Calculated properties

Calculations on the reaction Si2H6(g) → Si2H5* + H* (dissociative adsorption) at the two atoms of one dimer (bare Si and bare Si) on Br-terminated Si(001)-(2×1) except at the reaction site (2.36 nm² slab cell) with transition-state theory on r2SCAN+rVV10 (remark: this method missed its lab check on barriers) yield a log k (base 10, s⁻¹) referenced to the adsorbed state, T = 800 °C of 11.6 and a log k (base 10, s⁻¹) referenced to the adsorbed state, T = 1000 °C of 11.7.
With transition-state theory on rev-vdW-DF2//r2SCAN+rVV10, we obtain for the reaction Si (second layer) + Ge (top layer) → Si (top layer) + Ge (second layer) (direct exchange between the top two layers; the two bonded atoms swap places directly, with no adatom or vacancy to help) on clean Ge(001)-(2×1) surface (2.56 nm² slab cell) (remark: not checked against measurements) a log10 of the rate constant in s⁻¹ at 300 °C of 1.4, a log10 of the rate constant in s⁻¹ at 400 °C of 3.2 and a log10 of the rate constant in s⁻¹ at 500 °C of 4.6.
Calculations on the etch step (*O)2SiCl2 + HCl(g) + H2O(g) → (*O)SiCl3 + *OH + H2O(g) (HCl breaking the Si-O back bond, with H2O as the proton's relay; once the site has reacted with 1 HCl) on amorphous SiO₂ surface bearing 4.1 OH per square nanometer (fourfold-coordinated Si, initially 1.60/1.61 Å from its O neighbors and 2.02/2.04 Å from its Cl neighbors, 1.61 Å bond dissociates, 1.45 nm² simulation cell) with transition-state theory on RPBE//r2SCAN+rVV10 (remark: r2SCAN+rVV10 missed its lab check on barriers; one patch of a glass that a learned potential made; one site of one small amorphous model; the products lie above the transition state; the surface is metastable, as it has a lower form) yield a decadic logarithm of the barrier-crossing rate constant in s⁻¹ from the adsorbed state at 25 °C of -9.5, a decadic logarithm of the barrier-crossing rate constant in s⁻¹ from the adsorbed state at 250 °C of -0.4 and a decadic logarithm of the barrier-crossing rate constant in s⁻¹ from the adsorbed state at 600 °C of 4.4.